First-principles data

Task: estimate the PBEsol on r2SCAN geometries result for a Bi dopant on a N site (BiN) in Nb4N3 [I4/mmm, No. 139] (most stable of the symmetry-inequivalent sites, chemical-potential limits from the pure elements or the onset of spontaneous vacancies, other compounds neglected) (remark: not checked against measurements).
Answer: solution energy (Nb-rich, Bi from bulk Bi) 8.46 eV and solution energy (N-rich, Bi from bulk Bi) 11.17 eV